At the r2SCAN+rVV10 level, a shorted capacitor of tetragonal (P4mm) PbTiO3 (001) between Cu(001) electrodes (16 cation planes thick, ending in TiO2 below and PbO above, fcc Cu strained to fit the film, abrupt single-domain model, polarized toward the top interface, at the interface that the polarization points away from) (remark: not checked against measurements; the electrode is strained by up to 8.7%) shows an areal density of contacts from the film's O to the electrode's Cu of 13.3 per nm², a shortest length of contacts from the film's O to the electrode's Cu of 1.92 Å, a mean length of contacts from the film's O to the electrode's Cu of 1.92 Å, an areal density of contacts from the film's Ti to the electrode's Cu of 26.6 per nm², a shortest length of contacts from the film's Ti to the electrode's Cu of 2.97 Å and a mean length of contacts from the film's Ti to the electrode's Cu of 2.97 Å.